crystal & space group & case & theory & remark & result \\
\hline
rutile SnO2 & P42/mnm & N on O's site next to Sb on Sn's site, charge 0, atom: Sb with 1 N at 1.96 Å and 5 O at 2.03 Å, part of the defect & PBEsol ΔSCF on r2SCAN geometries & such values missed their lab check, which had only other elements & Sb 3d binding energy minus that of antimony substituting for tin in charge state +1 -0.79 eV \\
diamond cubic Si & Fd-3m & (Sn_Si + Sb_Si) complex, charge +1, atom: Sb with 3 Si at 2.54 Å and 1 Sn at 2.74 Å, part of the defect & HSE06 ΔSCF on r2SCAN geometries & such values missed their lab check, which had only other elements; one k-point can split like atoms by about 0.3 eV & Sb 3d binding energy minus that of antimony substituting for silicon in charge state +1 -0.15 eV \\
wurtzite GaN & P63mc & Sb_N defect, charge 0, atom: Sb with 4 Ga at 2.37 to 2.38 Å, part of the defect & HSE06 ΔSCF on r2SCAN geometries & such values missed their lab check, which had only other elements & Sb 3d binding energy minus that of antimony substituting for gallium in charge state +2 -4.81 eV \\
zincblende GaAs & - & Sb_Ga defect, charge 0, atom: Sb with 4 As at 2.69 to 2.74 Å, part of the defect & r2SCAN ΔSCF & such values missed their lab check, which had only other elements; one k-point can split like atoms by about 0.3 eV & Sb 3d binding energy minus that of antimony substituting for gallium in charge state +2 -1.65 eV; initial-state Sb 3d binding-energy shift with respect to the Sb_Ga defect with charge +2 -1.66 eV; final-state component of the Sb 3d CLS (vs. Sb_Ga with q = +2) 0.01 eV \\